{"compound": "Sb4Se3Te3", "space_group": "Pm", "method": "r2SCAN+D4", "calculated direct gap E_g,dir [eV]": 0.262}
{"compound": "Co1 Nb1 Te2", "space_group": "P2₁/c", "system": "sheet, 2L", "method": "PBE+D3(BJ)", "DOS within ~0.2 eV of E_F [states/eV per atom]": 0.803}
{"compound": "Fe3 N1 Pd1", "space_group": "Pm-3m", "method": "WC", "DOS within ~0.4 eV of E_F [states/eV per atom]": 0.921, "spin polarization P close to the Fermi level [%]": -60.42, "largest on-site spin moment [Bohr magnetons]": 2.540}
{"compound": "(010) Mg2 S3 Sn1 surface", "space_group": "Immm", "system": "11.0 Å slab", "method": "HSE06", "calculated energy band gap [eV]": 2.34}